Computed values

compound	system	theory	remark	valence band edge referenced to the upper vacuum level [eV]	vacuum-aligned CBM (top-side vacuum reference) [eV]
antiparallel bilayer of CdI2-type ZnCl2 on HfS2 with AbC BaC stacking	stacking sequence read from the bottom up, capital letters denote anions, lattice-matched by strain	rev-vdW-DF2	not checked against measurements	-6.407	-5.325